Computed values

We ran r²SCAN on BiSb2O4I in P4/mmm and found that its density ρ is 7.36 g/cm³ and its atomisation energy per atom is 3.66 eV atom⁻¹.
We ran vdW-DF3-opt2 on KBiTeS in R3m and found that its density ρ is 5.42 g/cm³ and its E_hull (compound itself excluded from the hull) is 14 meV/atom.
When MoFeGa6 in Pmn21 is calculated with r²SCAN, the density ρ is 6.65 g/cm³, the E_hull (compound itself excluded from the hull) is 96 meV/atom, the atomisation energy per atom is 3.47 eV atom⁻¹ and the DOS at the Fermi level is 0.05 per eV per atom.
When cupric sulfide in P-6m2 is calculated with r2SCAN+rVV10, the density ρ is 4.79 g/cm³, the E_hull (compound itself excluded from the hull) is 11 meV/atom, the atomisation energy per atom is 3.88 eV atom⁻¹ and the DOS at the Fermi level is 0.27 per eV per atom. Measurements on CuS (P63/mmc) find a density of 4.6 g/cm³ (288 to 298 K) and a cohesive energy of 668 kJ/mol, or 3.46 eV per atom (heats of formation).